DFT results

We ran SevenNet-0 (machine-learned potential) on ScGaN2 (P3m1) (remark: without LO-TO splitting) and found that its highest Γ-point phonon frequency is 610 cm^-1.

When Ba2ZrSnO6 (P4/mmm, No. 123) is calculated with MACE-MPA-0 (machine-learned potential) (remark: without LO-TO splitting), the highest Γ-point phonon frequency is 687 cm^-1.

We ran SevenNet-0 (machine-learned potential) on ordered Mo0.5W0.5O3 (P4mm, No. 99) ((001) biaxial strain, ε = -1.6%) (remark: without LO-TO splitting) and found that its highest Γ-point phonon frequency is 1001 cm^-1.

When Tl3IrF6 (Fm-3m) is calculated with SevenNet-l3i5 (machine-learned potential) (remark: without LO-TO splitting), the highest Γ-point phonon frequency is 493 cm^-1.

When BeGeBi2 (P3m1, No. 156) is calculated with PET-OMAD-S (machine-learned potential) (remark: without LO-TO splitting), the highest Γ-point phonon frequency is 445 cm^-1.

We ran PET-OMAD-S (machine-learned potential) on Si8C7Ge (Pm, No. 6) (remark: without LO-TO splitting) and found that its highest Γ-point phonon frequency is 866 cm^-1.

When ordered Ta0.5Nb0.5Si2 (P2, No. 3) is calculated with PET-MAD-S 1.6 (machine-learned potential) (remark: without LO-TO splitting), the highest Γ-point phonon frequency is 390 cm^-1.

We ran PET-OMat-S (machine-learned potential) on Ba2La2CuO6 (I4/mmm, No. 139) (remark: without LO-TO splitting) and found that its highest Γ-point phonon frequency is 624 cm^-1.

We ran PET-MAD-S 1.6+D3(BJ) (machine-learned potential) on BiSbSTe2 (R3m) (remark: without LO-TO splitting) and found that its highest Γ-point phonon frequency is 232 cm^-1.

When AlAg (R-3m, No. 166) is calculated with SevenNet-0 (machine-learned potential) (remark: without LO-TO splitting), the highest Γ-point phonon frequency is 265 cm^-1.

When MgCdSSe (P3m1, No. 156) ((10-10) biaxial strain, ε = -0.8%) is calculated with r²SCAN (remark: without LO-TO splitting), the highest Γ-point phonon frequency is 310 cm^-1.

When Ag5AuSn2 (Amm2, No. 38) is calculated with SevenNet-0 (machine-learned potential) (remark: without LO-TO splitting), the highest Γ-point phonon frequency is 138 cm^-1.

When TaNb2C3 (R32, No. 155) is calculated with revPBE (remark: without LO-TO splitting), the highest Γ-point phonon frequency is 507 cm^-1.

When half-Heusler HfNiSi (uniaxial [001] strain of +1.5%) is calculated with optB86b-vdW (remark: without LO-TO splitting), the highest Γ-point phonon frequency is 307 cm^-1.

When Li2AgVO4 (P-6m2, No. 187) is calculated with PET-MAD-S 1.6 (machine-learned potential) (remark: without LO-TO splitting), the highest Γ-point phonon frequency is 791 cm^-1.

When InAlPSb (R3m, No. 160) is calculated with r²SCAN (remark: without LO-TO splitting), the highest Γ-point phonon frequency is 415 cm^-1.